Calculated properties

Compound  Symmetry  System  Theory  Remark  Result
gaseous Zr(NH2)(NMe2)  -  name: amido(dimethylamido)zirconium  ωB97M-V//ωB97X-D3(BJ)  not checked against measurements; a ground state's spin is unsure; spin-contaminated; not a one-electron transition, so may not be a spectrum's first strong band  vertical ionization energy 5.83 eV
polar orthorhombic (Pca21) HfO2 with Pr on 12.5% of the cation sites and compensating vacancies on 3.12% of the O sites  -  stress-free, one quasi-random Hf28Pr4O62 cell  r²SCAN+rVV10  the polar phase is strongly distorted  effective coordination number of Pr 7.3; mean bond length of Pr 2.395 Å; effective coordination number of Hf 6.5; mean bond length of Hf 2.129 Å; effective coordination number of O 3.3; mean bond length of O 2.145 Å
180° domain wall on the (100) plane in tetragonal PbTiO₃  -  ε_xx = ε_yy = +2%, polar axis along z  r²SCAN+rVV10  not checked against measurements; the domains themselves are metastable; the cell's two walls may interact; a lower form on the path isn't counted  wall energy 107.1 mJ/m²
amorphous InGaZnO4 of low density (5.53 g/cm³)  -  O atom (neighbours Ga at 1.81 Å (which has 4 O), Zn at 1.99 Å (4 O), In at 2.06 Å (4 O); 1.8 Å from the defect) at an O vacancy (charge +2; the missing O was bonded to 3 In and 1 Ga; nearest metals Ga at 2.1 Å, In at 2.4 Å, In at 2.4 Å, In at 2.6 Å and In at 3.1 Å)  HSE06 ΔSCF on r²SCAN geometries  not checked against measurements; a learned potential made the glass; without the cell's charged background, about 0.2 eV higher per unit of positive charge  core-level O 1s binding-energy shift (relative to its element's mean in the defect-free film) 0.90 eV
wurtzite AlN co-doped with Mg (16.7% of cation sites) and Hf (16.7% of cation sites)  -  unstressed, one Al₃₂Mg₈Hf₈N₄₈ SQS, uniform polarity inversion across the flat-layer hexagonal state  r²SCAN+rVV10  -  mean travel of the anions relative to the cations 1.106 Å; effective charge of an anion over its travel -3.00 e
ZrO₂ (polar orthorhombic, No. 29) doped with Sc and Ta on 6.25% and 6.25% of the cation sites respectively  -  fully relaxed, single Zr₂₈Sc₂Ta₂O₆₄ SQS  DFT-PBEsol  -  mean static permittivity (at fixed strain) 26.6; static permittivity along the long axis a (at fixed strain) 22.9; static permittivity along b (at fixed strain) 29.2; static permittivity along the polar axis c (at fixed strain) 27.6
Cu(111) (clean surface)  -  ordered monolayer of the phosphonic acid C11H23O3P (R-PO(OH)2 → RPO3H* + ½ H2, R = undec-10-enyl), 1-molecule cell, 4.55 molecules/nm²  rev-vdW-DF2  -  number of gauche bonds in the tails 0 per cell; mean number of bonds to the surface 2 per molecule; mean bond length from the molecule's O to the surface's Cu 2.06 Å
bare (0001) face of ruthenium  -  reaction C5H14NSi* + H2O → SiMe3(NMe2) + OH* at a full inhibitor layer of (dimethylamino)trimethylsilane (bound by SiMe3(NMe2) → SiC5H14N* + ½ H2; 1.9 per nm²), cell footprint 1.57 nm², gas pressure set to 10 Pa  transition-state theory on optB88-vdW//r²SCAN+rVV10  r2SCAN+rVV10 missed its lab check on layers' densities and losses; the loss may only thin the layer  log10 of the net rate per site in s⁻¹, ignoring competing reactions (150 °C) -3.2; log10 of the net rate per site in s⁻¹, ignoring competing reactions (250 °C) -2.3; log10 of the net rate per site in s⁻¹, ignoring competing reactions (350 °C) -1.6; log10 of the net rate per site in s⁻¹, ignoring competing reactions (450 °C) -1.1
HfO₂ (polar orthorhombic Pca2₁) doped with Sc on 12.5% of the cation sublattice and charge-balanced by vacancies on 3.12% of O sites  -  (001) film, biaxial strain ε = +2%, one quasi-random cation arrangement in a Hf₂₈Sc₄O₆₂ cell  r²SCAN+rVV10  -  density 9.409 g/cm³; effective polar phonon frequency 279 cm-1
alpha-quartz SiO₂  P3₂21  Sn_{Si} defect, charge -1, spin 1/2, about C1 symmetry, nucleus: O with 2 Si at 1.61 to 1.62 Å, 3.33 Å from the atom with the most spin  r²SCAN on HSE06 geometries  a lower, rearranged state exists; in a test radical the isotropic part was over 25% off the all-electron value  isotropic ¹⁷O hyperfine coupling a -23.5 MHz; axial ¹⁷O hyperfine coupling b (A∥ = a + 2b) -2.13 MHz
bare W(110)  -  reaction Mo(CO)6 → Mo(CO)5* + CO* at a full inhibitor layer of ethanethiol (bound by EtSH → C2H5S* + ½ H2; 6.1 per nm²), less one molecule per cell,, 1.48 nm² cell, gas at 10 Pa  transition-state theory on optB88-vdW//r²SCAN+rVV10  not checked against measurements; from a constrained structure, not a true saddle; other bonds change too; the inhibitors move aside, over an unknown barrier; the top may be a constrained point on the way into the layer; with estimated vibrations  log10 of the reverse rate constant in s⁻¹ (250 °C) 0.5
cubic Rh  Fm3̄m  compressed along the [111] axis, cell otherwise free to relax  RPBE  not checked against measurements; in r2SCAN an instability sets in before the peak  ideal compressive strength (first peak of the true stress) 68.2 GPa; engineering compressive strain at the peak stress 15 %
amorphous HfO₂ with 6.7 OH per 100 Å² of surface  -  reaction AlMe2(OiPr) → AlMe(OiPr)* + Me* (AlMe2(OiPr) = isopropoxodimethylaluminium), cell footprint 1.19 nm², gas pressure set to 10 Pa  transition-state theory on rev-vdW-DF2//r²SCAN+rVV10  this method missed its lab check on sticking probabilities; includes a rearrangement of the surface; one patch of a glass that a learned potential made; the product can fall back, so it assumes a further step that takes 1 s; with estimated vibrations  log10 of the net rate per site in s⁻¹, ignoring competing reactions (150 °C) -5.1; log10 of the net rate per site in s⁻¹, ignoring competing reactions (250 °C) -4.1; log10 of the net rate per site in s⁻¹, ignoring competing reactions (350 °C) -3.5; log10 of the net rate per site in s⁻¹, ignoring competing reactions (450 °C) -4.4
antipolar orthorhombic HfO₂ (space group Pbca) in which aluminum and germanium substitute for 12.5% and 6.25% of the cations, respectively, and 3.12% of the oxygen sites are left empty to compensate  -  fully relaxed, single Hf₂₆Al₄Ge₂O₆₂ SQS  HSE06 on r²SCAN+rVV10 geometries  not checked against measurements; the polar phase is strongly distorted  energy relative to the polar Pca21 phase 7.3 meV per formula unit
amorphous In-Zn oxide (In:Zn = 5:1)  -  O atom (bonded to 3 In and 1 Zn at 1.92 to 2.23 Å), defect-free, quenched sample 2  LAK on r²SCAN geometries  such values missed their lab check; a learned potential made the glass  quadrupole coupling C_Q of ¹⁷O -1.60 MHz
unsupported (100) nanosheet comprising 6 cationic layers of m-Hf₀.₅Zr₀.₅O₂ (P21/c)  -  Hf and Zr on alternating planes, each surface covered with 2 H₂O per 27 Å² cell  HSE06 on r²SCAN+rVV10 geometries  not checked against measurements  energy relative to the bulk monoclinic (P21/c) phase and free H2O at 0 K -6.9 meV per cation
orthorhombic Nb₃B₄  Immm  -  r²SCAN+rVV10//rev-vdW-DF2  not checked against measurements  formation energy -0.85 eV/atom
clean Mo(110) vs. amorphous HfO₂ with 6.7 OH/nm²  -  initial uptake of tetrakis(dimethylamido)hafnium after the inhibitor 3-hexyne (100 Pa; a full layer wherever it stays), precursor pressure at the surface 10 Pa  transition-state theory on r²SCAN+rVV10 (no better than guessing on published processes)  this method missed its lab check on sticking probabilities; first steps on ideal surfaces, not a film's selectivity; one patch of a glass that a learned potential made; this approach missed its lab check on selectivity; uptake on Mo(110) is rough  log10 of the uptake rate on Mo(110) over that on HfO2 (150 °C) -26.7; log10 of the uptake rate on Mo(110) over that on HfO2 (250 °C) -23.5; log10 of the uptake rate on Mo(110) over that on HfO2 (350 °C) -21.3
initially bare bixbyite In2O3(111), after replacing 10.1 O per nm² by 2 F each  -  1.78 nm² cell  r²SCAN+rVV10  a rebuilt layer, which a real surface needn't reach  mean Bader charge before the modification (surface In bonded to 2 F of the added atoms) 1.93 e; mean Bader charge after the modification (surface In bonded to 2 F of the added atoms) 2.02 e; mean length of the intact back bonds to O before the modification (surface In bonded to 2 F of the added atoms) 2.182 Å; mean length of the intact back bonds to O after the modification (surface In bonded to 2 F of the added atoms) 2.179 Å
the reaction AlCpI2* → AlI2* + (Cp)* on Al/Co-terminated CoAl(110)  -  -  RPBE//rev-vdW-DF2  the barrier may be far too high, as the path may not begin at the reactant's lowest pose; only an estimate, as no saddle converged  energy of the transition state relative to the gas-phase reactant -1.62 eV
one Ge atom filling a single Si vacancy 3.8 Å beneath the Co/Si-terminated (110) facet of CoSi₂  -  -  RPBE on rescaled rev-vdW-DF2 geometries  the same calculation in rev-vdW-DF2 missed its lab check on pure metals  substitution energy (Ge taken from solid Ge, Si returned to solid Si) 0.72 eV
InP (F-43m) with Ge on 3.7% of the P sites (7.3×10²⁰ cm⁻³)  -  periodic array of neutral dopants, at the undoped r2SCAN+rVV10 lattice  DFT-r2SCAN  not checked against measurements  change from spin-orbit coupling in the Fermi level's depth in the band (undoped host with as many holes in rigid bands) 0.027 eV
H_i defect in amorphous Ga-Zn oxide, cation ratio Ga:Zn = 2:1  -  q = -1, H–Zn = 1.65 Å, H–Ga = 1.69 Å, nearest O at 2.44 Å from H  DFT-r2SCAN  a learned potential made the glass; this method's wavenumbers just missed their lab check  highest harmonic wavenumber of H 1598 cm-1; Bader charge of H -0.43 e
gas-phase dissociation Si(OMe)2(OEt) → Si(OMe)(OEt) + OCH3  -  -  PBE0-D3(BJ)//ωB97X-D3(BJ)  not checked against measurements  bond dissociation energy at 0 K 2.78 eV